{"compound": "Co2Al2S5", "space_group": "I-4", "method": "r²SCAN+rVV10", "density ρ [g/cm³]": 3.52, "E_hull (compound itself excluded from the hull) [meV atom⁻¹]": 33, "cohesive energy (E_coh) [eV per atom]": 4.55}
{"compound": "CaGeN3P", "space_group": "Pna2_1", "method": "DFT-r2SCAN", "density ρ [g/cm³]": 3.96, "cohesive energy (E_coh) [eV per atom]": 4.77}
{"compound": "Ba2CaMnSe4", "space_group": "P4/mmm", "method": "DFT-r2SCAN", "density ρ [g/cm³]": 4.56, "E_hull (compound itself excluded from the hull) [meV atom⁻¹]": 271, "cohesive energy (E_coh) [eV per atom]": 4.20}
{"compound": "GeMgN5Sc3", "space_group": "Pm", "method": "DFT-r2SCAN", "density ρ [g/cm³]": 4.34, "E_hull (compound itself excluded from the hull) [meV atom⁻¹]": 64, "cohesive energy (E_coh) [eV per atom]": 5.70, "DOS at the Fermi level [per eV per atom]": 0.03}
{"compound": "Ag3B7BrO13", "space_group": "F-43c", "method": "DFT-r2SCAN", "density ρ [g/cm³]": 4.82, "E_hull (compound itself excluded from the hull) [meV atom⁻¹]": 14, "cohesive energy (E_coh) [eV per atom]": 5.69}
{"compound": "Mn2Nb9S6", "space_group": "P-62m", "method": "r²SCAN+rVV10", "density ρ [g/cm³]": 6.11, "E_hull (compound itself excluded from the hull) [meV atom⁻¹]": 46, "cohesive energy (E_coh) [eV per atom]": 5.89, "DOS at the Fermi level [per eV per atom]": 0.52}
{"compound": "PoSeTe", "space_group": "P-3m1", "method": "rev-vdW-DF2", "density ρ [g/cm³]": 7.23, "E_hull (compound itself excluded from the hull) [meV atom⁻¹]": 7}
{"compound": "CdSe4Ti2", "space_group": "C2/m", "method": "DFT-r2SCAN", "density ρ [g/cm³]": 5.64, "E_hull (compound itself excluded from the hull) [meV atom⁻¹]": 48, "cohesive energy (E_coh) [eV per atom]": 4.08, "DOS at the Fermi level [per eV per atom]": 0.24}
{"compound": "BiSc2F3", "space_group": "Cmcm", "method": "r²SCAN+rVV10", "density ρ [g/cm³]": 5.15, "E_hull (compound itself excluded from the hull) [meV atom⁻¹]": 150, "cohesive energy (E_coh) [eV per atom]": 5.26, "DOS at the Fermi level [per eV per atom]": 0.18}
{"compound": "Cu2RuWO6", "space_group": "Pc", "method": "DFT-r2SCAN", "density ρ [g/cm³]": 7.53, "E_hull (compound itself excluded from the hull) [meV atom⁻¹]": 117, "cohesive energy (E_coh) [eV per atom]": 5.23, "DOS at the Fermi level [per eV per atom]": 0.19}
{"compound": "MoSi2-type Al2Os", "method": "DFT-r2SCAN", "density ρ [g/cm³]": 9.82, "E_hull (compound itself excluded from the hull) [meV atom⁻¹]": -89, "cohesive energy (E_coh) [eV per atom]": 5.72}
{"compound": "YBiO", "space_group": "P4/mmm", "system": "no spin", "method": "r²SCAN+rVV10", "density ρ [g/cm³]": 8.00, "cohesive energy (E_coh) [eV per atom]": 5.69, "DOS at the Fermi level [per eV per atom]": 0.202}
{"compound": "N2ReW", "space_group": "P-3m1", "method": "DFT-r2SCAN", "density ρ [g/cm³]": 15.99, "cohesive energy (E_coh) [eV per atom]": 6.39, "DOS at the Fermi level [per eV per atom]": 0.307}
{"compound": "Al2MoSe4", "space_group": "P-1", "method": "r²SCAN+rVV10", "density ρ [g/cm³]": 4.79, "E_hull (compound itself excluded from the hull) [meV atom⁻¹]": 59, "cohesive energy (E_coh) [eV per atom]": 4.29}
{"compound": "H4LaY", "space_group": "P4/nmm", "method": "DFT-r2SCAN", "density ρ [g/cm³]": 4.80, "E_hull (compound itself excluded from the hull) [meV atom⁻¹]": 15, "cohesive energy (E_coh) [eV per atom]": 3.65, "DOS at the Fermi level [per eV per atom]": 0.26}
{"compound": "Fe3SiTi2", "space_group": "P6_3/mmc", "method": "DFT-r2SCAN", "density ρ [g/cm³]": 6.25, "E_hull (compound itself excluded from the hull) [meV atom⁻¹]": -46, "cohesive energy (E_coh) [eV per atom]": 5.16, "DOS at the Fermi level [per eV per atom]": 0.36}